DFT results

1. trigonal UNa₂F₆ [P3̄, trigonal], (112̄0)-oriented surface, a half layer of F termination above a half layer of F and F: r2SCAN+U filled surface states above valence top 0.46 eV, tensile surface stress averaged over directions 0.6 N/m
2. triclinic FeS₆F₂ [P1̄, triclinic], (012)-oriented surface, S termination above F: r2SCAN+rVV10 filled surface states above valence top 0.19 eV, tensile surface stress averaged over directions 0.0 N/m
3. HfVO4 [C2/m], (110) surface, ending in O over O and V: r2SCAN+U filled surface states above valence top 0.24 eV, tensile surface stress averaged over directions 2.1 N/m
4. NaCrF6 [Pnma], (001) surface, ending in F over 2 F and Cr: r2SCAN+U filled surface states above valence top 0.60 eV, tensile surface stress averaged over directions 0.1 N/m
5. hexagonal InNiLa₃S₇ [P6₃, hexagonal], (101̄0)-oriented surface, S termination above S and La: r2SCAN meta-GGA filled surface states above valence top 0.21 eV, empty surface states below conduction bottom 0.24 eV, tensile surface stress averaged over directions 1.4 N/m
6. orthorhombic FeBaN₂ [Cmce, orthorhombic], (110)-oriented surface, BaN termination above N: r2SCAN meta-GGA filled surface states above valence top 0.11 eV, tensile surface stress averaged over directions 0.1 N/m
7. NaS2 [I-42d], (001) surface, ending in 2 S over Na, 2 S and 2 Na: r2SCAN meta-GGA filled surface states above valence top 0.52 eV, tensile surface stress averaged over directions 0.2 N/m
8. hexagonal BaGaBO₃F₂ [P6₃/m, hexagonal], (101̄0)-oriented surface, a half layer of Ba termination above O: r2SCAN meta-GGA filled surface states above valence top 1.02 eV, empty surface states below conduction bottom 0.33 eV, tensile surface stress averaged over directions 0.0 N/m
9. cubic magnesium monosulfide [F4̄3m, cubic], (100)-oriented surface, a half layer of Mg termination above S: r2SCAN meta-GGA filled surface states above valence top 0.17 eV, empty surface states below conduction bottom 0.44 eV, tensile surface stress averaged over directions -0.4 N/m
10. BaZn(CN2)2 [Pbca], (100) surface, ending in Zn over N: r2SCAN meta-GGA filled surface states above valence top 0.16 eV, empty surface states below conduction bottom 0.13 eV, tensile surface stress averaged over directions -0.3 N/m
11. mazorite (tribarium phosphate), (011̄5)-oriented surface, 3 O termination above O: r2SCAN meta-GGA filled surface states above valence top 0.31 eV, empty surface states below conduction bottom 0.80 eV, tensile surface stress averaged over directions 0.7 N/m
12. cubic Al₃InAs₄ [P4̄3m, cubic], (210)-oriented surface, a half layer of InAl termination above As: r2SCAN meta-GGA filled surface states above valence top 0.18 eV, empty surface states below conduction bottom 0.55 eV, tensile surface stress averaged over directions 1.6 N/m